First-principles data

1. gas-phase reaction CBr₃I⁻ → CBr₃⁻ + I: ωB97M-V//ωB97X-D3(BJ) (remark: not checked against measurements) 0 K dissociation energy 1.13 eV
2. reaction AsF₂Br⁺(g) → AsFBr⁺(g) + F(g): ωB97M-V//ωB97X-D3(BJ) (remark: not checked against measurements) 0 K dissociation energy 2.29 eV
3. the gas-phase dissociation GaCl2Br⁻ → GaCl2⁻ + Br: ωB97M-V//ωB97X-D3(BJ) (remark: not checked against measurements) 0 K dissociation energy 2.31 eV
4. the gas-phase dissociation triaz⁻ → (CH3)2CHNNNC(CH3)2 + H⁻, parent molecule: the neutral radical of the 1,3-diisopropyltriazenido ligand: ωB97M-V//ωB97X-D3(BJ) (remark: not checked against measurements) 0 K dissociation energy 2.56 eV
5. gas-phase dissociation SiCpMe2⁻ → SiMe2 + Cp⁻: ωB97M-V//ωB97X-D3(BJ) (remark: not checked against measurements) 0 K dissociation energy 1.41 eV
6. breakup of the free negative ion SiHFBrI⁻ into SiHBrI and F⁻ fragments: ωB97M-V//ωB97X-D3(BJ) (remark: not checked against measurements) 0 K dissociation energy 4.02 eV
7. the gas-phase dissociation CH2(SiMe3)2⁺ → CH2SiMe3 + SiMe3⁺, parent molecule: bis(trimethylsilyl)methane: ωB97M-V//ωB97X-D3(BJ) (remark: not checked against measurements) 0 K dissociation energy 1.35 eV
8. gas-phase dissociation SiMeBr⁺ → SiBr + CH3⁺: ωB97M-V//ωB97X-D3(BJ) (remark: not checked against measurements) 0 K dissociation energy 4.42 eV
9. breakup of the free negative ion RuOBr₄⁻ into RuBr₄ and O⁻ fragments: ωB97M-V//ωB97X-D3(BJ) (remark: not checked against measurements; unsure, as CCSD(T) disagrees) 0 K dissociation energy 6.08 eV
10. gas-phase dissociation IrCp(CNMe)⁺ → Ir(CNMe) + Cp⁺, CNMe: methyl isocyanide: ωB97M-V//ωB97X-D3(BJ) (remark: not checked against measurements) 0 K dissociation energy 5.53 eV
11. gas-phase dissociation PHMe2⁺ → PHMe⁺ + CH3: ωB97M-V//ωB97X-D3(BJ) (remark: not checked against measurements) 0 K dissociation energy 3.37 eV
12. the gas-phase dissociation AlBr3(NCMe)⁺ → AlBr3 + MeCN⁺, NCMe: acetonitrile: ωB97M-V//ωB97X-D3(BJ) (remark: not checked against measurements) 0 K dissociation energy 3.93 eV
13. the gas-phase dissociation MoBr(CO)⁻ → Mo(CO)⁻ + Br: ωB97M-V//ωB97X-D3(BJ) (remark: not checked against measurements; a ground state's spin is unsure; spin-contaminated) 0 K dissociation energy 4.75 eV
14. gas-phase dissociation SnMeCl⁺ → SnCl + CH3⁺: ωB97M-V//ωB97X-D3(BJ) (remark: not checked against measurements) 0 K dissociation energy 3.56 eV
15. the gas-phase dissociation GaMe2Br⁻ → GaMeBr⁻ + CH3: ωB97M-V//ωB97X-D3(BJ) (remark: not checked against measurements) 0 K dissociation energy 1.67 eV
16. gas-phase reaction C₂F⁻ → CF⁻ + C, parent molecule: fluoroethynyl radical: ωB97M-V//ωB97X-D3(BJ) (remark: not checked against measurements) 0 K dissociation energy 7.94 eV
17. the gas-phase dissociation Te(NH2)⁻ → Te⁻ + NH2: ωB97M-V//ωB97X-D3(BJ) (remark: not checked against measurements) 0 K dissociation energy 1.87 eV
18. the gas-phase dissociation TiI2⁺ → TiI⁺ + I: ωB97M-V//ωB97X-D3(BJ) (remark: not checked against measurements; includes a large, rough spin-orbit shift) 0 K dissociation energy 2.29 eV
19. gas-phase dissociation CH2=C=O⁺ → CHCO⁺ + H, parent molecule: ketene: ωB97M-V//ωB97X-D3(BJ) (remark: not checked against measurements) 0 K dissociation energy 4.78 eV
20. gas-phase dissociation Zr(NEt2)4⁺ → Zr(NEt2)3 + NEt2⁺ (rearranged): ωB97M-V//ωB97X-D3(BJ) (remark: not checked against measurements) 0 K dissociation energy 2.28 eV
21. gas-phase dissociation TaCl4(acac)⁻ → TaCl3(acac)⁻ + Cl, acac: acetylacetonato: ωB97M-V//ωB97X-D3(BJ) (remark: not checked against measurements; spin-contaminated) 0 K dissociation energy 4.31 eV
22. dissociation of SeH⁺ in vacuum into a neutral selenium atom and a singly charged hydrogen cation: ωB97M-V//ωB97X-D3(BJ) (remark: not checked against measurements) 0 K dissociation energy 6.87 eV
23. the gas-phase dissociation TaCl(OMe)⁻ → Ta(OMe)⁻ + Cl: ωB97M-V//ωB97X-D3(BJ) (remark: not checked against measurements; a ground state's spin is unsure) 0 K dissociation energy 5.97 eV
24. breakup of the free negative ion CHF₂⁻ into CF₂ and H⁻ fragments: ωB97M-V//ωB97X-D3(BJ) (remark: not checked against measurements) 0 K dissociation energy 2.61 eV
25. the gas-phase dissociation ScOCl⁺ → ScCl⁺ + O: ωB97M-V//ωB97X-D3(BJ) (remark: not checked against measurements; unsure, as CCSD(T) disagrees) 0 K dissociation energy 3.77 eV
26. gas-phase dissociation GaMe3(NHMe2)⁺ → GaMe2(NHMe2)⁺ + CH3: ωB97M-V//ωB97X-D3(BJ) (remark: not checked against measurements) 0 K dissociation energy 0.40 eV
27. the gas-phase dissociation V(O)H⁻ → VH⁻ + O: ωB97M-V//ωB97X-D3(BJ) (remark: not checked against measurements; unsure, as CCSD(T) disagrees) 0 K dissociation energy 6.80 eV
28. Cu(OH)₂⁻(g) → Cu(OH)⁻(g) + OH(g): ωB97M-V//ωB97X-D3(BJ) (remark: not checked against measurements; the double hybrid and the other functionals disagree) 0 K dissociation energy 4.57 eV
29. gas-phase dissociation FeCp2⁺ → FeCp⁺ + Cp: ωB97M-V//ωB97X-D3(BJ) (remark: not checked against measurements) 0 K dissociation energy 4.31 eV
30. the gas-phase dissociation WSF2⁺ → WF2 + S⁺: ωB97M-V//ωB97X-D3(BJ) (remark: not checked against measurements; a ground state's spin is unsure) 0 K dissociation energy 6.65 eV
31. breakup of the free negative ion SiBrI⁻ into SiBr and I⁻ fragments: ωB97M-V//ωB97X-D3(BJ) (remark: not checked against measurements) 0 K dissociation energy 1.49 eV
32. cleavage of free RhBr(CO)₂⁺ into Rh(CO)₂ and Br with the charge retained on the Br fragment: ωB97M-V//ωB97X-D3(BJ) (remark: not checked against measurements) 0 K dissociation energy 5.76 eV